Computed values

Within DFT-LDA, GaInAsBi (P3m1) (+2% biaxial strain in the (11-20) plane) is found to have an E(ε) − E(0) of 6.866 meV per atom and an average in-plane stress (tensile positive) of 1.943 GPa.